First-principles data

r2SCAN meta-GGA run on ordered ZrFeGe0.5Si0.5 [Pmn2_1, #31] finished: volume = 15.8 Å³/atom
r2SCAN+rVV10 run on NdNiSi [P4/nmm] (remark: 4f moments left out) finished: net magnetic moment = 0.00 μB/atom
HSE06 hybrid DFT run on NaB4C2N3 [C2/c, #15] finished: theoretical band gap = 3.18 eV
r2SCAN meta-GGA run on Ca4Hf3Ta2N10 (10-1) [C2/m, #12] finished: surface energy = 1.04 J/m2